Formula; Symmetry; Method; Hole conductivity effective mass (directional harmonic mean) [m_0]
HfSiC₂; P3m1; PBEsol+SOC; 0.892